W₂InRbO₈ (#164) by hybrid DFT (HSE06) => computed Eg (direct) 6.43 eV, theoretical density 4.94 g/cm3, E_compound − E_competing phases -18 meV atom⁻¹
Re₃Tl₂S₆ (#15), gap: own, wavelength: 2000, pitch: 900, height: 1000 by Meep, on r²SCAN+rVV10 => metalens zone efficiency at 2000 nm 85.5 %